Compound & Space group & System & Method & Remark & Electron band mass [m_0] \\
\hline
Ga$_{3}$In$_{5}$Se$_{5}$S$_{3}$ & Pm, No. 6 & - & r2SCAN+D3(BJ) & - & 0.16 \\
ordered Ge$_{0.2}$Si$_{0.8}$C & I$\bar{4}$m2, No. 119 & - & GFN1-xTB (tight binding) & - & 0.42 \\
LiMnO$_{2}$ (lithium manganese(III) oxide) & P2/c, No. 13 & +4.5% shear deformation between [001] and [010] & DFT-PBE & doubtful: the differences between the cells may be largely numerical noise or rounding & 1.65 \\
GaVO4 & Cmmm & at 15 GPa & DFT-PBEsol & - & 0.76 \\
In$_{2}$BeP$_{2}$S & P$\bar{6}$m2, No. 187 & lattice fixed to that of BeLu$_{2}$P$_{2}$S & DFT (r2SCAN) & doubtful: the gap is so narrow that the bands may be inverted & 0.38 \\
ZrSiO$_{4}$ (zirconium silicate) & P2$_{1}$/c, No. 14 & - & DFT (r2SCAN) & - & 1.03 \\
Na$_{4}$GeO$_{4}$ (sodium orthogermanate) & P$\bar{1}$, No. 2 & - & DFT-PBE & - & 0.40 \\
CaB$_{2}$PtO$_{6}$ & R$\bar{3}$, No. 148 & (10$\bar{1}$0) plane strained biaxially by +1% & PW91 & doubtful & 2.79 \\
TiSnPbSrO$_{6}$ & I$\bar{4}$, No. 82 & (100) plane strained biaxially by -1.5% & DFT (LDA) & doubtful & 1.08 \\
NbPb$_{2}$InO$_{6}$ & P4/mmm, No. 123 & - & DFT (r2SCAN) & doubtful & 0.46 \\
VZrHf$_{2}$O$_{8}$ & Pmm2, No. 25 & - & PBE+U & - & 0.83 \\
Pb$_{2}$ZrTiO$_{6}$ (PZT 50/50) & Pmm2, No. 25 & (001)-plane biaxial strain: -2.25%, cell clamped out of plane & rev-vdW-DF2 & doubtful & 1.01 \\